Calculated properties

With constrained RPA (on PBEsol's bands without spin), we obtain for NiHPO4·3H2O (P1) a cRPA Hubbard U for the frontier d bands of 4.8 eV, an intra-atomic exchange parameter J_cRPA for the frontier d states of 0.60 eV, a U_cRPA/W for the frontier d states of 10.53 and an energy needed to transfer an electron from one ion to another, normalized by its orbitals' broadening from hopping of 9.57. Calculations on MoF3 (R-3c) with constrained RPA (on PBEsol's bands without spin) yield a cRPA Hubbard U for the frontier d bands of 4.3 eV, an intra-atomic exchange parameter J_cRPA for the frontier d states of 0.38 eV, a U_cRPA/W for the frontier d states of 3.09 and an energy needed to transfer an electron from one ion to another, normalized by its orbitals' broadening from hopping of 3.90.